DFT results

* MnI2 [C2/m], +2.4% [010] uniaxial strain: DFT (LDA) magnetic moment 0.00 μB per atom